First-principles data

gaseous Zr(MeCp)2Me(OMe), name: methoxo(methyl)bis(methylcyclopentadienyl)zirconium / G0W0@ωB97X-D3(BJ)//ωB97X-D3(BJ) (remark: not checked against measurements) / binding energy of occupied level 25, counted from the highest, with levels of like energy grouped: 26.8 eV / binding energy of occupied level 26, counted from the highest, with levels of like energy grouped: 29.2 eV / binding energy of occupied level 27, counted from the highest, with levels of like energy grouped: 35.8 eV